DFT results

compound; space group; case; theory; remark; result
stannite Ag2CdGeSe4; -; Mg atom occupying an Ag lattice site, 1 in 8; DFT-PBEsol; -; ΔE_sub -1.6 eV
CrIr5; -; (10-10)-cut slab, about 12 Å thick ({11-20} on the underlying hexagonal axes), with Rh for the outermost Ir; DFT-r2SCAN; doubtful: a missing or small moment may come from starting with too little spin, or none; work function Φ 4.4 eV
rhombohedral NbWS4; R3m; As atom occupying a S lattice site (site 3 of 8), 1 in 24; rev-vdW-DF2; -; mean density of states in a window of roughly ±0.4 eV centred on E_F 0.397 states/eV per atom
UTcC2; Pnma; (001) surface, 5.5 Å film; PBEsol+SOC; doubtful: it includes the strain energy of another functional's geometry; specific surface energy 3.0 J/m^2
orthorhombic Ca2In8Sn; Cmmm; Sc atom occupying a Ca lattice site, 1 in 6; DFT-PBEsol; -; ΔE_sub 0.1 eV
tetragonal BaBi4O6Cl2; I4/mmm; neutral O monovacancy (next to 4 Bi), 26-atom cell, from the pure elements; MACE-MPA-0 (machine-learned potential); doubtful: it includes the strain energy of another functional's geometry; defect formation enthalpy ΔH_f 3.9 eV
tetragonal Pt2Si; I4/mmm; -; rev-vdW-DF2; -; mean density of states in a window of roughly ±0.4 eV centred on E_F 0.276 states/eV per atom
tetragonal YZrN2; P4/mmm; neutral Zr-on-Y antisite defect, 32-atom cell; DFT-r2SCAN; -; mean density of states in a window of roughly ±0.4 eV centred on E_F 0.247 states/eV per atom
Hf3TaFe4; P4/mmm; -; optB88-vdW; -; "mean density of states in a window of roughly ±0.4 eV centred on E_F 0.685 states/eV per atom; near-E_F spin polarization 37.44 %; largest atomic spin magnetic moment 0.656 μB"
rhombohedral Pb2AlTaO6; R-3; Ge atom occupying an Al lattice site, 1 in 4; DD-r2SCANH; -; calculated energy gap between occupied and unoccupied states 0.000 eV
ordered Hf0.8Zr0.2S0.8Se1.2; -; 2D slab; DFT-HSE06; -; "calculated largest gap near E_F 1.475 eV; calculated energy gap between occupied and unoccupied states 1.475 eV"
orthorhombic Sr3VN3; Cmcm; neutral Sr monovacancy (site 2 of 2), 28-atom cell; PBEsol+DMFT; -; "largest lasting magnetic moment of any d shell in the paramagnetic regime 0.578 μB; largest equal-time local magnetic moment of any d shell 1.664 μB"
tetragonal Ti2AlSn; P4/mmm; neutral Al-on-Sn antisite defect, 32-atom cell; r2SCAN+rVV10; -; mean density of states in a window of roughly ±0.4 eV centred on E_F 0.683 states/eV per atom
CdSn5S6; C2/m; -; BEEF-vdW; doubtful: it includes the strain energy of another functional's geometry; E_form -0.5 eV atom⁻¹
Hf2PtSe3Te3; -; neutral Hf monovacancy (next to 3 Se and 3 Te) in a sheet, 27-atom cell; DFT-r2SCAN; doubtful; work function Φ 5.7 eV
monoclinic Ta3ReS6Se2; Cm; -; r2SCAN+D3(BJ); -; mean density of states in a window of roughly ±0.4 eV centred on E_F 0.339 states/eV per atom